At the HSE level, SrHfTeO6 (P312) shows a computed minimum direct energy gap of 4.75 eV.